DFT results

crystal & case & functional & remark & result \\
\hline
Ru(CH2CHCHCH2) adsorbed on the Ru(0001) surface precovered with 11.8 × 10^14 O atoms/cm² & supercell area of 1.02 nm² & optB88-vdW//rev-vdW-DF2 & the same calculation in rev-vdW-DF2 missed its lab check on clean surfaces & formation energy referenced to solid Ru and gas-phase CH4 and H2 4.46 eV; adsorption energy penalty vs. the clean surface (positive = weaker binding) 0.63 eV \\
chain-C6 adsorbed on Al-terminated γ-TiAl(110) & chain-C6: a chain of bare carbon atoms & r²SCAN+rVV10//rev-vdW-DF2 & the same calculation in rev-vdW-DF2 missed its lab check; the slab's lower magnetic state isn't used & formation energy (reference species: CH4(g), H2(g)) 8.92 eV \\
Mo(cyclo[CCHCHCHCH])(CO)2(NO) on Mo(321) & - & RPBE//rev-vdW-DF2 & the same calculation in rev-vdW-DF2 missed its lab check & formation energy relative to Mo(s), CH4(g), H2O(g), NH3(g) and H2(g) 9.51 eV \\
interstitial F in amorphous InGaZnO4 (cooled at 270 K/ps) & at a site where it rests at charge -1 as a fluoride ion, with F bonded to Ga at 2.05 Å, Ga at 2.07 Å, Zn at 2.12 Å, Fermi level at the conduction band minimum, against ½F2 & DD-PBE0 & a learned potential made the glass; not checked against measurements; one site in one model; includes a lasting rearrangement of the glass & defect formation energy, q = -1 -3.68 eV \\
CH2CH2CH2CH2CH2CH2CH2CH ring adsorbed on Ir(211) & - & RPBE//rev-vdW-DF2 & the same calculation in rev-vdW-DF2 missed its lab check & formation energy (reference species: CH4(g), H2(g)) 7.33 eV \\
CH3N(CH)CH2CN(CH2)CH3 adsorbed on Co(0001) & - & rev-vdW-DF2 & this method missed its lab check & reaction energy to form it from the gases CH4, NH3 and H2 6.31 eV \\
Al(CH3)F adsorbed on Al/Co-terminated CoAl(110) & - & RPBE//rev-vdW-DF2 & the same calculation in rev-vdW-DF2 missed its lab check & energy of formation from Al(s), CH4(g), HF(g) and H2(g) -1.71 eV \\
adsorbed CH2NC(CH3)NC on Ni(111) & - & rev-vdW-DF2 & this method missed its lab check & reaction energy to form it from the gases CH4, NH3 and H2 4.75 eV \\
Rh(CO)2 adsorbed on Rh(111) precovered with 9.9 O per nm² & 1.01 nm² cell & r²SCAN+rVV10//rev-vdW-DF2 & the same calculation in rev-vdW-DF2 missed its lab check on clean surfaces; the search may have missed a lower arrangement of the layer; the slab's lower magnetic state isn't used & energy of formation from Rh(s), CH4(g), H2O(g) and H2(g) 3.88 eV; adsorption energy penalty vs. the clean surface (positive = weaker binding) 1.15 eV \\
O(ads) on RhAl(110), Al/Rh-terminated & - & rev-vdW-DF2 & this method missed its lab check & formation energy (reference species: H2O(g), H2(g)) -0.56 eV \\
Al(CH3)2 adsorbed on Al-terminated θ-CuAl2(001) precovered with 10.9 N per nm² & 1.46 nm² cell & optB88-vdW//rev-vdW-DF2 & the same calculation in rev-vdW-DF2 missed its lab check on clean surfaces; the surface itself rearranges; may include a further rebuilding of the surface & formation energy referenced to solid Al and gas-phase CH4 and H2 0.11 eV; adsorption energy penalty vs. the clean surface (positive = weaker binding) -0.55 eV \\
SiI2OH on Si-terminated tetragonal WSi2(112) & - & rev-vdW-DF2 & this method missed its lab check; some starts fell apart, so it may be short-lived & energy of formation from H2O(g), SiH4(g), HI(g) and H2(g) -3.69 eV \\
N on O's site in amorphous In-Ga-Zn oxide (In:Ga:Zn = 10:1:1) & at an O site originally bonded to Ga at 1.84 Å, In at 2.04 Å, In at 2.14 Å, Fermi level at the conduction band minimum, against ½N2 and ½O2 & DD-PBE0 & a learned potential made the glass; not checked against measurements, and a related check on crystals missed; one site in one model & defect formation energy, q = +1 5.54 eV; defect formation energy, q = -1 3.73 eV \\
interstitial O in a non-crystalline In-Ga-Zn mixed oxide (In:Ga:Zn = 5:1:6 by moles of metal) & at a site where it rests at charge 0 as a peroxide ion, with O bonded to In at 2.17 Å, Zn at 2.21 Å, In at 2.55 Å, and O bonded to In at 2.13 Å, In at 2.38 Å, In at 2.41 Å, Fermi level at the conduction band minimum, against ½O2 & DD-PBE0 & a learned potential made the glass; not checked against measurements, and a related check on crystals missed; one site in one model & defect formation energy, q = 0 0.52 eV; defect formation energy, q = -2 -1.14 eV \\